## tetragonal CaCuO₂ (No. 123), at 20 GPa
r2SCAN results
density of electronic states g(E) within roughly 0.2 eV on either side of the Fermi level: 0.164 states/eV per atom
average v_F: 6.959 10⁵ m/s
orientationally averaged unscreened plasma frequency: 4.656 eV
free-carrier plasma energy in the ab plane: 5.675 eV
Drude ħω_p (c-axis component): 0.786 eV
⟨ρλ⟩ (orientational average): 16.74 10⁻¹⁶ Ω m²

## cubic TaGa₃ (No. 221)
PBEsol results
density of electronic states g(E) within roughly 0.2 eV on either side of the Fermi level: 0.638 states/eV per atom
elastic stiffness constant C11: 120.2 GPa
elastic stiffness constant C12: 131.4 GPa
elastic stiffness constant C44: 41.56 GPa